{"compound": "cesium graphite (CsC₈)", "space_group": "Cmmm, no. 65", "method": "DFT-r2SCAN", "ΔE_f [eV/atom]": -0.07, "experiment": "CsC8 (phase not stated): formation enthalpy = -84.5 kJ/mol (from graphite and excess metal)"}
{"compound": "langasite-type CTAS", "method": "DFT-HSE06", "ΔE_f [eV/atom]": -3.15}
{"compound": "terbium zirconium nitride (Tb₅ZrN₆)", "space_group": "C2/m, no. 12", "method": "DFT-r2SCAN", "ΔE_f [eV/atom]": -1.96}
{"compound": "potassium zirconium selenide (K₄Zr₃Se₆)", "space_group": "R3̄m, no. 166", "method": "r2SCAN+rVV10", "ΔE_f [eV/atom]": -1.45}
{"compound": "C6 Cu1 N10 Ti15", "space_group": "Im3̄m, no. 229", "system": "spin polarisation off", "method": "DFT-r2SCAN", "ΔE_f [eV/atom]": -1.43}
{"compound": "Ba8 Hf8 O25", "space_group": "Pmmm, no. 47", "method": "DFT-r2SCAN", "ΔE_f [eV/atom]": -3.53}
{"compound": "lanthanum zinc oxide (La₁₀Zn₆O₂₁)", "space_group": "P2₁, no. 4", "method": "r2SCAN+U", "ΔE_f [eV/atom]": -3.05}
{"compound": "Pd29Tl7", "space_group": "Pmm2", "method": "DFT-r2SCAN", "ΔE_f [eV/atom]": -0.17}
{"compound": "KHf3TaC3S2", "space_group": "R3m", "method": "DFT-r2SCAN", "ΔE_f [eV/atom]": -1.24}
{"compound": "Mo1 Nb10 O40 Pd1 Sr8 Tl4", "space_group": "P4/m, no. 83", "method": "r2SCANh", "ΔE_f [eV/atom]": -2.76}
{"compound": "SrAg7FeV7F48", "space_group": "C2/m", "method": "r2SCANh", "ΔE_f [eV/atom]": -2.62}
{"compound": "Bi5Cu6Au(P2Se6)6", "space_group": "C2", "method": "r2SCAN+D4", "ΔE_f [eV/atom]": -0.19}
{"compound": "Ag8 Al5 F28 K2 Mn1", "space_group": "P2/m, no. 10", "method": "r2SCAN+rVV10", "ΔE_f [eV/atom]": -2.77}
{"compound": "Ca2 N3 P1", "space_group": "Cmc2₁, no. 36", "method": "DFT-r2SCAN", "ΔE_f [eV/atom]": -1.23}
{"compound": "As2 Ca2 Cd2 Se2 Sr1", "space_group": "R3̄m, no. 166", "method": "DFT-r2SCAN", "ΔE_f [eV/atom]": -1.45}
{"compound": "yttrium tantalum technetium oxide (Y₁₁Ta₄TcO₂₈)", "space_group": "P1, no. 1", "method": "DFT-r2SCAN", "ΔE_f [eV/atom]": -3.55}
{"compound": "Al16 Li16 S2 Se37 Zn8", "space_group": "P1, no. 1", "method": "r2SCAN+rVV10", "ΔE_f [eV/atom]": -1.13}
{"compound": "Pt3Ag", "space_group": "R-3m", "method": "DFT-r2SCAN", "ΔE_f [eV/atom]": -0.01}
{"compound": "Ba3AgAu", "space_group": "Pnma", "method": "r2SCAN+rVV10", "ΔE_f [eV/atom]": -0.38}
{"compound": "Ca3CdO4", "space_group": "P4/nmm", "method": "r2SCAN+rVV10", "ΔE_f [eV/atom]": -2.79}
{"compound": "barium tungsten oxide (Ba₃W₂O₉)", "space_group": "R3̄c, no. 167", "method": "r2SCAN+rVV10", "ΔE_f [eV/atom]": -2.98}
{"compound": "Ag2 Se1 Sn1 Te2", "space_group": "Cmc2₁, no. 36", "method": "r2SCAN+rVV10", "ΔE_f [eV/atom]": -0.15}
{"compound": "strontium platinum silicide (SrPt₂Si)", "space_group": "P6₃/mmc, no. 194", "method": "DFT-r2SCAN", "ΔE_f [eV/atom]": -0.90}
{"compound": "MnIrAl2", "space_group": "I4/mmm", "method": "DFT-r2SCAN", "ΔE_f [eV/atom]": -0.72}
{"compound": "Au1 Ga1 Hg2 Ni2 Zn1", "space_group": "I4mm, no. 107", "method": "DFT-r2SCAN", "ΔE_f [eV/atom]": -0.11}
{"compound": "lanthanum nickel oxide (La₁₅Ni₉O₃₂)", "space_group": "P1, no. 1", "method": "r2SCAN+U", "ΔE_f [eV/atom]": -2.90}
{"compound": "Be4B6O13", "space_group": "I-43m", "method": "r2SCANh", "ΔE_f [eV/atom]": -2.71}
{"compound": "AgGaP2S6", "space_group": "P-31c", "method": "r2SCAN+rVV10", "ΔE_f [eV/atom]": -0.40}
{"compound": "Li-Co-Ni-Al compound Li₂CoNiAl₄", "space_group": "P4/mmm, no. 123", "method": "DFT-PBEsol", "ΔE_f [eV/atom]": -0.37}
{"compound": "Pr2CuTaO6", "space_group": "P21/c", "method": "DFT-r2SCAN", "ΔE_f [eV/atom]": -3.00}
{"compound": "Ca1 Na1 Nb1 O6 Ti1", "space_group": "R3, no. 146", "method": "DFT-PBEsol", "ΔE_f [eV/atom]": -2.89}
{"compound": "Fr1 Ga1 O4 Si1", "space_group": "Pna2₁, no. 33", "method": "r2SCANh", "ΔE_f [eV/atom]": -2.56}